According to HSE, TcAs₃ (space group No. 62) has a magnetic moment per atom of 0.0 μB/atom.
According to r2SCAN+U+rVV10, Ni₂Mo₃Cl₁₄ (space group No. 1) has a maximum local moment m_max of 2.12 μ_B and a magnetic polarization J of 0.05 T.